First-principles data

Q: What does r2SCAN on HSE06 geometries give for the C self-interstitial neighboring a substitutional B impurity at the Si site in 4H-carborundum (space group No. 186) (4H polytype, charge 0, spin 1/2, on the hexagonal site of Si, about Cs symmetry, nucleus: C with 1 B at 1.46 Å and 2 C at 1.52 Å, part of the defect and with the most spin) (remark: in a test radical the isotropic part was over 25% off the all-electron value)?
A: The ¹³C isotropic hyperfine parameter a_iso is 138 MHz and the axial component b of the carbon-13 hyperfine tensor (A∥ = a + 2b) is 63.8 MHz.

Q: What does HSE06 hybrid DFT give for a substitutional Cu dopant in cubic diamond (carbon) (charge -2, spin 1/2, about Cs symmetry, nucleus: C with 4 C at 1.53 to 1.55 Å, 3.87 Å from the atom with the most spin, mean of 2 alike)?
A: The ¹³C isotropic hyperfine parameter a_iso is 15.5 MHz, the axial component b of the carbon-13 hyperfine tensor (A∥ = a + 2b) is 1.60 MHz, the ∫(ρ↑ − ρ↓) dV over the atom's Voronoi cell is 0.012 electrons, the s-orbital spin population in the atom's PAW sphere is 0.002 electrons and the l = 1 component of the spin population in the atom's PAW sphere is 0.007 electrons.